Calculated properties

Within DFT-PBEsol, polar orthorhombic (Pca21) Hf0.5Zr0.5O2 with La on 3.12% of the cation sites and H on 1.56% of the anion sites (zero stress, one Zr16Hf15LaO63H special quasirandom structure (SQS)) is found to have a mean static k value at fixed strain of 24.5, a static dielectric constant along the long a axis at fixed strain of 21.4, a static relative permittivity ε_r along the b axis at constant strain of 26.8 and a static k value along the polar c axis at fixed strain of 25.3. tetragonal ZrO2 (P42/nmc) with cation sites 3.12% occupied by Mg and O sites 1.56% vacant for compensation and 1.56% vacant uncompensated (zero stress, one Zr31MgO62 special quasirandom structure (SQS)) was studied in r2SCAN+rVV10 (remark: this method missed its lab check), where its mean static k value at fixed strain equals 44.6, its lowest principal static dielectric constant at constant strain equals 19.6, its intermediate principal value of the clamped static dielectric tensor equals 56.3 and its largest principal static dielectric constant at fixed strain equals 57.8. vacancy-compensated Ho-doped Pca2₁ ZrO2, Ho on 12.5% of cation sites and vacancies on 3.12% of O sites (zero stress, one Zr28Ho4O62 special quasirandom structure (SQS)) was studied in DFT-PBEsol (remark: a more distorted form of the stress-free polar phase is lower), where its mean static k value at fixed strain equals 26.5, its static dielectric constant along the long a axis at fixed strain equals 21.8, its static relative permittivity ε_r along the b axis at constant strain equals 27.0 and its static k value along the polar c axis at fixed strain equals 30.9. an anatase cell of 16 TiO2 units with 1 Be and 1 W occupying Ti positions (lowest-energy config. found, stress = 0, SG P1, ideal anatase axes, a ≤ b, single domain, const. strain, T = 0 K) was studied in r2SCAN+rVV10 with PBEsol's Born charges and ε∞ (remark: this method missed its lab check; the cell is polar, so this may be a frozen ferroelectric's response), where its average static dielectric constant equals 44.0, its static relative permittivity along the a axis equals 52.2, its static ε_r along b equals 54.8 and its static k value in the c direction equals 24.9. the monoclinic P21/c phase of HfO2 with 6.25% of its cations replaced by La, one adjacent cation plane after another along the c axis of the polar phase, and 1.56% of its O atoms removed for charge neutrality (variable-cell relaxation to zero stress, Hf30La2O63 supercell) was studied in r2SCAN+rVV10, where its mean static k value at fixed strain equals 17.8, its lowest principal static dielectric constant at constant strain equals 14.9, its intermediate principal value of the clamped static dielectric tensor equals 18.6 and its largest principal static dielectric constant at fixed strain equals 20.0. Within r2SCAN+rVV10, cation-codoped polar orthorhombic Hf0.5Zr0.5O2 containing Mg (6.25% of cation sites) and W (6.25% of cation sites) (zero stress, one Hf14Zr14Mg2W2O64 special quasirandom structure (SQS)) is found to have a mean static k value at fixed strain of 23.7, a static dielectric constant along the long a axis at fixed strain of 20.5, a static relative permittivity ε_r along the b axis at constant strain of 25.6 and a static k value along the polar c axis at fixed strain of 25.2. Pb-doped Sr5Ti4O13 (Ruddlesden-Popper phase, 1 Sr replaced per 2 formula units) (stress-free, space group P1, the ideal Ruddlesden-Popper cell's axes a ≤ b, single domain at 0 K and fixed strain) was studied in DFT-PBEsol (remark: the same calculation in r2SCAN+rVV10 missed its lab check; a very soft mode makes the permittivity uncertain along one axis; functionals disagree over twofold along one direction; the cell is polar, so this may be a frozen ferroelectric's response), where its average static dielectric constant equals 447, its static relative permittivity along the a axis equals 980, its static ε_r along b equals 280 and its static k value in the c direction equals 77.5. Within r2SCAN+rVV10, tetragonal P42/nmc Hf0.75Zr0.25O2 with Mg substituting 3.12% of the cation sites and charge-compensating vacancies on 1.56% of the O sites (zero stress, one Hf23Zr8MgO63 special quasirandom structure (SQS)) (remark: this method missed its lab check; functionals disagree widely) is found to have a mean static k value at fixed strain of 64.9, a lowest principal static dielectric constant at constant strain of 18.5, an intermediate principal value of the clamped static dielectric tensor of 83.7 and a largest principal static dielectric constant at fixed strain of 92.6. Within r2SCAN+rVV10 with PBEsol's Born charges and ε∞, perovskite (BaTiO3)_8 containing 1 Ba-site Ca and 1 Ti-site Zr (monodomain at 0 K and constant strain, one unstressed quasi-random configuration, SG R3m, pseudocubic lattice parameters a ≤ b ≤ c) (remark: this method missed its lab check; the cell is polar, so this may be a frozen ferroelectric's response) is found to have an average static dielectric constant of 49.5, a static relative permittivity along the a axis of 49.5, a static ε_r along b of 49.5 and a static k value in the c direction of 49.5. tetragonal (P42/nmc) ZrO2 with Sc on 12.5% of the cation sites and compensating vacancies on 3.12% of the O sites (clamped to the polar phase's (001) plane at -2% biaxial strain, in its own lowest orientation, one quasi-random Zr28Sc4O62 cell) was studied in DFT-r2SCAN (remark: the same calculation in r2SCAN+rVV10 missed its lab check), where its mean static k value at fixed strain equals 38.2, its mechanically clamped static dielectric constant in the film's thickness direction, with the fourfold axis in that direction equals 20.6, its lowest principal static dielectric constant at constant strain equals 20.6, its intermediate principal value of the clamped static dielectric tensor equals 40.0 and its largest principal static dielectric constant at fixed strain equals 54.1. Within r2SCAN+rVV10, tetragonal P42/nmc HfO2 with Lu substituting 6.25% of the cation sites and charge-compensating vacancies on 1.56% of the O sites (lattice-matched to the polar phase's (111) plane under -2% biaxial strain, own minimum-energy orientation, cation disorder from a single Hf30Lu2O63 SQS) (remark: this method missed its lab check; the tetragonal cell is distorted, and is tetragonal only on average) is found to have a mean static k value at fixed strain of 30.4, a strain-clamped static relative permittivity normal to the film, c axis at about 55° to the normal of 29.2, a lowest principal static dielectric constant at constant strain of 18.4, an intermediate principal value of the clamped static dielectric tensor of 34.3 and a largest principal static dielectric constant at fixed strain of 38.5. Within DFT-r2SCAN, monoclinic Hf0.5Zr0.5O2, space group P21/c, with Al on 6.25% and Ta on 6.25% of cation sites (lattice-matched to the polar phase's (001) plane under 0% biaxial strain, own minimum-energy orientation, cation disorder from a single Hf14Zr14Al2Ta2O64 SQS) (remark: not checked against measurements) is found to have a mean static k value at fixed strain of 19.7, an ε_⊥ at constant strain (long axis ∥ film normal, twofold axis in the film plane) of 16.4, a one third of the trace of the optical dielectric tensor of 4.72, a lowest principal static dielectric constant at constant strain of 16.2, an intermediate principal value of the clamped static dielectric tensor of 21.1 and a largest principal static dielectric constant at fixed strain of 21.8.